LuTiN2 (R-3m), lattice fixed to that of YTiN2
functional: WC
N(E) within ~0.2 eV of EF: 0.368 states/eV per atom
average vF: 5.260 10⁵ m/s

Sr3SSe2 (Immm)
functional: PBEsol+D3(BJ)
minimum optical phonon frequency ω_min at the Γ point (imaginary modes negative): 88.90 cm^-1

Na3SbTe3 (R3m)
functional: DFT (PBEsol)
cell volume per atom: 32.3 Å3/atom

AgRhPbS4 (Imma)
functional: optB88-vdW
remark: doubtful: it includes the strain energy of another functional's geometry
formation enthalpy: -0.41 eV per atom

Ca2NiCu (Amm2)
functional: DFT (PBEsol)
remark: without LO-TO splitting
highest phonon wavenumber at q = 0 (without LO–TO splitting): 232 cm^-1

cubic thorium dioxide, external pressure of 3 GPa
functional: HSE06+BSE
remark: doubtful
Eb (lowest direct exciton): 0.518 eV
refractive index at λ = 589 nm from the Bethe–Salpeter equation: 2.187
experiment: ThO2 (Fm-3m) at ambient pressure: refractive index = 2.105 (single crystal, at 589.3 nm, immersion)

AgAuSn (F-43m)
functional: r2SCAN meta-GGA
remark: without LO-TO splitting
highest phonon wavenumber at q = 0 (without LO–TO splitting): 135 cm^-1

ZnAl3 (I4/mmm)
functional: SevenNet-0 (machine-learned potential)
remark: without LO-TO splitting
highest phonon wavenumber at q = 0 (without LO–TO splitting): 220 cm^-1

V5Co (P4/mmm)
functional: LDA (VWN)
N(E) within ~0.2 eV of EF: 1.112 states/eV per atom

In5P3S3 (Pmm2)
functional: DFT (PBEsol)
Debye temperature ΘD from the average sound velocity: 213.8 K

YMo2B6 (P6/mmm)
functional: r2SCAN meta-GGA
formation enthalpy: -0.42 eV per atom

Ba2Sr3LaCa6 (I4mm)
functional: HSE12s
remark: doubtful: the cell and its end members may not have kept one structure
excess enthalpy over a mechanical mixture of P4/mmm BaSr2Ca3 and P4/mmm BaLa2Ca3: 14.98 meV per atom

CaAuAg (Imm2)
functional: AM05
remark: doubtful: it includes the strain energy of another functional's geometry
formation enthalpy: -0.46 eV per atom

Li4OBr2 (I4/mmm), uniaxial [110] strain of +2.25%, laterally clamped
functional: DFT (PBEsol)
remark: without LO-TO splitting
highest phonon wavenumber at q = 0 (without LO–TO splitting): 516 cm^-1

Mg3Hf2ZrNi6 (Immm)
functional: r2SCAN meta-GGA
formation enthalpy: -0.32 eV per atom

RbPbTlBr6 (P312), -0.75% biaxial strain in the (11-20) plane
functional: r2SCAN+rVV10
cell volume per atom: 38.2 Å3/atom

Y3In3ZrTe8 (R-3m)
functional: PET-OMAD-S (machine-learned potential)
minimum optical phonon frequency ω_min at the Γ point (imaginary modes negative): 40.26 cm^-1

RhPt4Al5 (P4/mmm)
functional: r2SCAN meta-GGA
N(E) within ~0.2 eV of EF: 0.375 states/eV per atom

Mn4AlC (I422)
functional: r2SCAN meta-GGA
mass per unit volume: 7.251 g cm⁻³
average nearest-neighbor distance ⟨dNN⟩: 2.171 Å
lattice parameter a: 5.339 Å
c lattice constant: 4.157 Å
⟨dNN⟩ (Al site, 10-fold coordination): 2.249 Å

HfNi5Al4 (P4/mmm)
functional: DFT (PBEsol)
minimum optical phonon frequency ω_min at the Γ point (imaginary modes negative): 74.85 cm^-1
ρph(300 K) in the ab plane: 10.94 μΩ cm
phonon-limited resistivity along the c axis at 300 K: 15.87 μΩ cm
λ: 0.447
electron mean free path λ (300 K): 8.661 nm

CaRuPb2O6 (R-3)
functional: SevenNet-l3i5 (machine-learned potential)
formation enthalpy: -1.41 eV per atom

InGeS3 (C2/m), -2% biaxial strain in the (001) plane
functional: DFT-LDA
theoretical band gap: 0.90 eV

In2Al3AsBi4 (R3m)
functional: PET-OMAD-S (machine-learned potential)
isotropic shear modulus μ (Hill approximation): 18.59 GPa
isotropic Young's modulus in the Voigt–Reuss–Hill (VRH) scheme: 48.49 GPa
C11: 66.76 GPa
C12: 28.62 GPa
C13: 25.36 GPa
C33: 80.26 GPa

Ca4MnFeN4 (Cm)
functional: DFT (PBEsol)
remark: not the ground state
theoretical band gap: 0.00 eV